Crystal & Case & Method & Remark & ¹⁷O C_Q [MHz] \\
\hline
amorphous InGaZnO4 of low density (5.53 g/cm³) & O atom (bonded to 1 In, 1 Ga and 1 Zn at 1.89 to 2.10 Å), defect-free, quenched sample 2 & HSE06 on r2SCAN geometries & such values missed their lab check; a learned potential made the glass; the sign means little, as η is near 1 & 3.93 \\